Computed values

PtZn2Ge (P63/mmc) by r2SCAN => volume 16 Å^3/atom
Sc3Zr3FeTe2 (P-62m) by r2SCAN => volume 21 Å^3/atom
Rb2Ni3InF12 (R-3m) by r2SCAN+U => volume 15 Å^3/atom
C14H12Cl2Te2 (C2/c) by r2SCAN+rVV10 => volume 12 Å^3/atom